DFT results

Ru(0001) surface with a 1/4 ML p(2×2) oxygen adlayer in hcp hollow sites, surface Ru atom (bonded to 9 Ru, and to F of the adsorbate; 1.2 Å below the adsorbate-free surface's top heavy atom) beside intact adsorbed ClF3, coverage 0.99 per nm²; PBEsol ΔSCF on r2SCAN+rVV10 geometries (remark: its lab check passed, but had no case like this; partly dissociated, with a bond stretched by over 18%; at best metastable, as a reacted form is lower); core-level Ru 3d5/2 binding energy (from the Fermi level, calibrated to one measured line): 279.87 eV; core-level Ru 3d5/2 binding-energy shift (relative to the substrate's own line): -0.12 eV
the gas-phase oxidative addition RhCp + SiH2Cl2 → Rh(SiH2Cl)CpCl; r2SCAN-D4//ωB97X-D3(BJ) (remark: the same calculation in ωB97M-V missed its lab check on activation energies); transition-state enthalpy at 298 K (relative to the separated reactants, singlet path, step 2 of 2): -156.5 kJ/mol
H2O2 adsorbed on bare AlN(10-10), coverage 1.08 per nm², intact; r2SCAN+rVV10 (remark: at best metastable, as a reacted form is lower in r2SCAN+rVV10); shortest bond from adsorbate O to surface Al: 1.91 Å; shortest hydrogen bond (O-H···N, from the adsorbate's H to the acceptor): 1.51 Å; largest change in O-H bond length on adsorption: 0.119 Å; largest change in O-O bond length on adsorption: 0.024 Å
adsorbed CH3OH on Ir(111); rev-vdW-DF2; shortest bond from adsorbate O to surface Ir: 2.25 Å; C-H bond length within the adsorbate: 1.10 Å; C-O bond length within the adsorbate: 1.45 Å; O-H bond length within the adsorbate: 0.98 Å